DFT results

1. low-density a-InGaZnO4 (ρ = 4.75 g/cm³), O atom (bonded to 3 In and 1 Zn; to 2 In and 1 Zn without the defect; 3.44 Å from the defect) at interstitial H (charge +1; as a hydroxyl; nearest metals In at 2.6 Å, In at 2.6 Å, Ga at 2.8 Å, Zn at 3.4 Å and In at 3.5 Å): LAK on r2SCAN geometries (remark: such values missed their lab check; a learned potential made the glass; the sign means little, as η is near 1) ¹⁷O quadrupolar coupling constant C_Q 2.24 MHz
2. the reaction CH3CHCHC* → CH2CHCHC* + H* on Si-terminated C54-TiSi2(111): rev-vdW-DF2 (remark: this method missed its lab check; the surface itself rearranges) forward activation barrier from the adsorbed reactant 1.24 eV